Simulation summary

Compound  Case  Functional  Remark  Result
bare Ru(0001) surface  reaction [C7H5O]* + HfCp(NMe2)3 → NMe2* + [C7H5O]Hf(C5H5)(NMe2)2* (HfCp(NMe2)3 = (cyclopentadienyl)tris(dimethylamido)hafnium) at a full inhibitor layer of benzaldehyde (bound by benzaldehyde → C7H5O* + ½ H2; 2.5 per nm²), supercell area of 1.57 nm²  rev-vdW-DF2//r2SCAN+rVV10  not checked against measurements; a surface atom is drawn up, over an unknown barrier  adsorbed-product state energy with respect to the isolated reactants 1.30 eV
SiH$_2$N(CH$_3$)$_2$(ads) → N(CH$_3$)$_2$(ads) + SiH$_2$(ads) on Mo(111)  -  r2SCAN+rVV10//rev-vdW-DF2  not checked against measurements  surface reaction energy ΔE, each adsorbate in its own cell -0.13 eV
silicon (100)-(2×1) with a single hydrogen on each dimer atom  etch step (*Si)SiCl3 + HCl(g) → *SiH + SiCl4(g) (HCl breaking the last Si-Si back bond; once the site has reacted with 2 HCl), cell area 1.18 nm²  rev-vdW-DF2//r2SCAN+rVV10  not checked against measurements; other bonds change too  E$_{rxn}$, isolated reactants to isolated products -0.83 eV; reaction energy to the adsorbed products, referenced to the separated reactants, excluding desorption 0.34 eV
a-HfO$_2$ (6.7 OH/nm²)  reaction O-H* + Hf(MeCp)2Me(OMe) → O-Hf(MeCp)2Me* + MeOH (Hf(MeCp)2Me(OMe) = methoxo(methyl)bis(methylcyclopentadienyl)hafnium) at a full inhibitor layer of trimethoxy(propyl)silane (bound by Si(nPr)(OMe)3 + H* → SiC5H13O2* + CH4O; 2.5 per nm²), supercell area of 1.19 nm²  ωB97M-V//r2SCAN+rVV10  not checked against measurements; a structure isn't fully relaxed; from a constrained structure, not a true saddle; one patch of a glass that a learned potential made  E$_{TS}$ − E(separated reactants) 3.84 eV; ΔE‡ (from the adsorbed state) 4.82 eV; shift of the transition-state energy by the inhibitor, inhibited less uninhibited surface, each at its best site 4.58 eV